Crystal	Symmetry	Functional	Remark	Result
Ba$_3$C$_3$N$_3$Rh	P6$_3$/m, #176	HSE06 with spin–orbit coupling	-	undoped Seebeck coefficient at 600 K in the density-of-states scattering model -783 uV/K; undoped Seebeck coefficient at 900 K in the density-of-states scattering model -522 uV/K
La-Co-Al compound LaCoAl$_4$	Pmma, #51	r²SCAN with spin–orbit coupling	The undoped crystal's own electrons and holes change the coefficient by 10 μV/K or more up to 10²⁰ per cm³ at 300 K, up to 10²¹ at 600 K and up to 10²¹ at 900 K, and the second set's often at heavier doping and lower temperature too. Those values, of which some even have their sign reversed, hang on the overlap, and on giving electrons and holes the same relaxation time. HSE06 gives these bands no gap	undoped Seebeck coefficient at 300 K in the density-of-states scattering model 31 uV/K; undoped Seebeck coefficient at 600 K in the density-of-states scattering model 62 uV/K; undoped Seebeck coefficient at 900 K in the density-of-states scattering model 69 uV/K
CuZn$_2$AlSe$_4$ (copper zinc aluminum selenide)	I$\bar{4}$2m, #121	r²SCAN with spin–orbit coupling	-	undoped Seebeck coefficient at 900 K in the density-of-states scattering model -779 uV/K
Rb$_2$AgVS$_4$ (rubidium silver vanadium sulfide)	Fddd, #70	r²SCAN with spin–orbit coupling	-	undoped Seebeck coefficient at 900 K in the density-of-states scattering model 832 uV/K
Tl$_2$ZrS$_3$ (thallium zirconium sulfide)	P2$_1$/m, #11	r²SCAN with spin–orbit coupling	The undoped crystal's own electrons and holes change the coefficient by 10 μV/K or more up to 10¹⁸ per cm³ at 900 K, and the second set's often at heavier doping and lower temperature too. Those values hang on the gap, and on giving electrons and holes the same relaxation time. r2SCAN usually makes a gap too narrow. HSE06 gives these bands a gap of 1.31 eV	undoped Seebeck coefficient at 600 K in the density-of-states scattering model 824 uV/K; undoped Seebeck coefficient at 900 K in the density-of-states scattering model 547 uV/K
S$_4$Y$_2$Zn thiospinel	-	r²SCAN with spin–orbit coupling	The undoped crystal's own electrons and holes change the coefficient by 10 μV/K or more up to 10¹⁸ per cm³ at 900 K, and the second set's often at heavier doping and lower temperature too. Those values hang on the gap, and on giving electrons and holes the same relaxation time. r2SCAN usually makes a gap too narrow. HSE06 gives these bands a gap of 1.61 eV	undoped Seebeck coefficient at 600 K in the density-of-states scattering model -889 uV/K; undoped Seebeck coefficient at 900 K in the density-of-states scattering model -598 uV/K
P$_4$Si$_2$Sr$_3$	C2/c, #15	r²SCAN with spin–orbit coupling	The undoped crystal's own electrons and holes change the coefficient by 10 μV/K or more up to 10¹⁸ per cm³ at 900 K, and the second set's often at heavier doping and lower temperature too. Those values hang on the gap, and on giving electrons and holes the same relaxation time. r2SCAN usually makes a gap too narrow. HSE06 gives these bands a gap of 1.56 eV	undoped Seebeck coefficient at 600 K in the density-of-states scattering model -978 uV/K; undoped Seebeck coefficient at 900 K in the density-of-states scattering model -659 uV/K
YAuTe$_2$ (yttrium gold telluride)	Amm2, #38	HSE06 with spin–orbit coupling	-	undoped Seebeck coefficient at 300 K in the density-of-states scattering model -2 uV/K; undoped Seebeck coefficient at 600 K in the density-of-states scattering model -4 uV/K; undoped Seebeck coefficient at 900 K in the density-of-states scattering model -8 uV/K